- Sc2In3Ga3N8 [Cm], neutral N vacancy (site 1 of 8), 32-atom cell, from the pure elements: AM05 (remark: doubtful: it includes the strain energy of another functional's geometry) defect formation energy 2.41 eV
- indium gallium aluminum nitride (InGaAlN3) [#156], neutral Al_Ga, 24-site supercell, all Δμ = 0 relative to the elemental phases: DFT-LDA (remark: doubtful: it includes the strain energy of another functional's geometry) defect formation energy -1.81 eV
- InTaO4 [Cmmm], neutral Ta vacancy, 24-atom cell, from the pure elements: r2SCAN meta-GGA (remark: doubtful: it includes the strain energy of another functional's geometry) defect formation energy 18.30 eV
- titanium rhodium silicide (Ti2RhSi2) [#127], neutral Si_Rh, 30-site supercell, all Δμ = 0 relative to the elemental phases: PET-OMat-S (machine-learned potential) defect formation energy 2.58 eV
- BaSn2Ge2 [I4/mmm], neutral Ge-on-Sn antisite, 25-atom cell, from the pure elements: HSE06 hybrid DFT (remark: doubtful: it includes the strain energy of another functional's geometry) defect formation energy 0.23 eV
- Ga4Al3As6Sb [#8], neutral V_Al (site 1 of 3), 56-site supercell, all Δμ = 0 relative to the elemental phases: DFT-LDA (remark: doubtful: it includes the strain energy of another functional's geometry) defect formation energy 3.14 eV
- Pt3AuZn2 [P4/mmm], neutral O interstitial, 24-atom cell, from the pure elements: r2SCAN+rVV10 defect formation energy 2.11 eV
- TaNi14Zn intermetallic [#123], neutral Ta_Ni (site 2 of 5), 32-site supercell, all Δμ = 0 relative to the elemental phases: r2SCAN meta-GGA (remark: doubtful: it includes the strain energy of another functional's geometry) defect formation energy -0.74 eV
- Sc4CN [P2/m], neutral N vacancy, 24-atom cell, from the pure elements: r2SCAN+D3(BJ) defect formation energy 4.94 eV
- Ga5NAs4 [#44], neutral V_As (site 2 of 2), 30-site supercell, all Δμ = 0 relative to the elemental phases: r2SCAN+SOC (remark: doubtful: it includes the strain energy of another functional's geometry) defect formation energy 3.07 eV
- MgCoNi2C [P4/mmm], neutral Ni vacancy, 30-atom cell, from the pure elements: r2SCAN meta-GGA (remark: doubtful: it includes the strain energy of another functional's geometry) defect formation energy 0.63 eV
- Nb4AlC2As [#187], neutral Al_i, 32-site supercell, all Δμ = 0 relative to the elemental phases: SG4 defect formation energy 1.21 eV
- CoPtZn2 intermetallic [#123], neutral V_Pt, 32-site supercell, all Δμ = 0 relative to the elemental phases: r2SCAN meta-GGA defect formation energy 1.88 eV
- nickel boride (NiB) [#15], neutral H_i, 32-atom supercell, B-rich conditions: r2SCAN+rVV10 defect formation energy 1.30 eV
- TaPd9Ga2 [P4/mmm], neutral Pd-on-Ga antisite, 48-atom cell, from the pure elements: r2SCAN meta-GGA defect formation energy 2.06 eV
- Ti8C4O3 [#12], neutral C_i, 30-site supercell, all Δμ = 0 relative to the elemental phases: DFT-LDA (remark: doubtful: it includes the strain energy of another functional's geometry) defect formation energy -1.78 eV
- vanadium tin oxide (V2SnO6) [#162], neutral v_V, 27-site supercell, all Δμ = 0 relative to the elemental phases: r2SCAN meta-GGA defect formation energy 4.90 eV
- LiFeSiO4 [#7], neutral V_O (site 3 of 4), 28-site supercell, all Δμ = 0 relative to the elemental phases: r2SCAN meta-GGA (remark: doubtful) defect formation energy 6.06 eV
- YSc3Al2N6 [P2/m], neutral Y-on-Sc antisite (site 2 of 2), 24-atom cell, from the pure elements: r2SCAN meta-GGA (remark: doubtful: a reported test of magnetic order or of stability may not show what is said of it) defect formation energy 0.67 eV
- yttrium ruthenium rhodium carbide (YRuRh2C) [#123], neutral Ru_Rh, 30-site supercell, all Δμ = 0 relative to the elemental phases: PET-OMat-S (machine-learned potential) defect formation energy 0.51 eV
- TaRu3 intermetallic [#194], neutral Ta_Ru, 24-atom supercell, Ru-rich conditions: DFT (PBEsol) defect formation energy 0.40 eV
- yttrium nickel tin germanide (Y2Ni4SnGe3) [#115], neutral Ge_Ni (site 2 of 3), 30-site supercell, all Δμ = 0 relative to the elemental phases: rVV10 (remark: doubtful: it includes the strain energy of another functional's geometry) defect formation energy 1.36 eV
- NbMo3C2N2 [P-6m2], neutral Mo vacancy (next to 3 C and 3 N), 32-atom cell, from the pure elements: r2SCAN+D3(BJ) defect formation energy 3.89 eV
- cesium strontium cadmium chloride (Cs2SrCdCl6) [#225], neutral V_Cs, 30-site supercell, all Δμ = 0 relative to the elemental phases: r2SCAN+D4 defect formation energy 6.23 eV